compound, symmetry, functional, remark, maximum atomic magnetic moment μ_max [μB], magnetization [T], unsigned degree of spin polarisation at E_F [%], min(E_non-FM) − E_FM [meV per magnetic atom]
SmCr2Si2, P4/nmm, r²SCAN, 4f moments left out, 3.27, 0.00, 0.00, -74
ReCo2Ir, Cmcm, r²SCAN, -, 1.36, 0.00, 0.00, -11